Task: estimate the AM05 result for Pb3S2Se in No. 164.
Answer: GH 31.53 GPa, aggregate Young's modulus Y (VRH) 79.28 GPa, C11 94.51 GPa, C12 27.30 GPa and C13 41.54 GPa

Q: What does SevenNet-0 (machine-learned potential) give for CuNi3Al4 in No. 123?
A: The GH is 32.91 GPa, the aggregate Young's modulus Y (VRH) is 91.59 GPa, the C11 is 174.2 GPa, the C12 is 131.2 GPa, the C13 is 124.1 GPa and the C33 is 161.4 GPa.

Q: What does PET-MAD-S 1.6 (machine-learned potential) give for InSi2NbO8 in I-4m2?
A: The GH is 97.44 GPa, the aggregate Young's modulus Y (VRH) is 255.3 GPa, the C11 is 392.1 GPa, the C12 is 81.00 GPa, the C13 is 156.8 GPa and the C33 is 473.7 GPa.

Task: estimate the rigid-ion Morse (force field) result for normal spinel magnesium orthostannate.
Answer: GH 49.04 GPa, aggregate Young's modulus Y (VRH) 132.5 GPa, relative total energy (Imma phase taken as zero) 85.44 meV atom⁻¹, Poisson's ratio (Voigt–Reuss–Hill average) 0.351, polycrystalline longitudinal elastic wave velocity vl 6.723 km s⁻¹ and polycrystalline transverse sound velocity 3.220 km s⁻¹
Experimentally, it has a longitudinal speed of sound of 6.83 km/s (spinel, polycrystal) and a transverse speed of sound of 3.91 km/s (spinel, polycrystal).

Q: What does PET-OMAD-S (machine-learned potential) give for W2MoSe9 in No. 65?
A: The GH is 24.41 GPa and the aggregate Young's modulus Y (VRH) is 64.61 GPa.

Q: What does SevenNet-l3i5+D3(BJ) (machine-learned potential) give for wurtzite aluminum arsenide in No. 186?
A: The GH is 29.71 GPa, the aggregate Young's modulus Y (VRH) is 78.52 GPa, the C11 is 115.5 GPa, the C12 is 57.53 GPa, the C13 is 44.30 GPa and the C33 is 136.3 GPa.
Experiment gives AlAs (F-43m) a shear modulus of 44 GPa and a Young's modulus of 116 GPa.

Q: What does PET-OMat-S (machine-learned potential) give for antiperovskite tetracobalt nitride?
A: The GH is 99.12 GPa, the aggregate Young's modulus Y (VRH) is 257.4 GPa, the C11 is 386.8 GPa, the C12 is 125.9 GPa and the C44 is 82.40 GPa.

Q: What does PET-OMat-S (machine-learned potential) give for TiVMnCo in No. 99?
A: The GH is 78.30 GPa, the aggregate Young's modulus Y (VRH) is 205.9 GPa, the C11 is 316.6 GPa, the C12 is 122.5 GPa, the C13 is 124.7 GPa and the C33 is 291.5 GPa.

Q: What does AM05 give for cristobalite-type BAsO4 in I-4?
A: The GH is 40.12 GPa, the aggregate Young's modulus Y (VRH) is 96.70 GPa, the C11 is 114.2 GPa, the C12 is -7.45 GPa and the C13 is 47.78 GPa.

Q: What does PET-MAD-S 1.6 (machine-learned potential) give for LiPdGa2 in No. 225 (at 5 GPa)?
A: The GH is 25.64 GPa, the aggregate Young's modulus Y (VRH) is 70.99 GPa, the C11 is 102.9 GPa, the C12 is 102.3 GPa, the C44 is 83.94 GPa and the Poisson's ratio (Voigt–Reuss–Hill average) is 0.385.

Q: What does MACE-MPA-0 (machine-learned potential) give for CuCd3Zn2O6 in P3m1?
A: The GH is 20.68 GPa, the aggregate Young's modulus Y (VRH) is 58.14 GPa, the C11 is 133.7 GPa, the C12 is 86.04 GPa, the C13 is 82.16 GPa and the C33 is 160.9 GPa.

Q: What does DFT-PBEsol give for cubic lead titanate in No. 221?
A: The GH is 99.17 GPa, the aggregate Young's modulus Y (VRH) is 253.7 GPa, the C11 is 320.0 GPa, the C12 is 127.4 GPa and the C44 is 101.1 GPa.
Measurements on it find a C11 of 234 GPa (cubic paraelectric, 783 K) and a C44 of 62 GPa (cubic paraelectric, 783 K). Measurements on PbTiO3 (P4mm) find a Young's modulus of 81 GPa (298 K).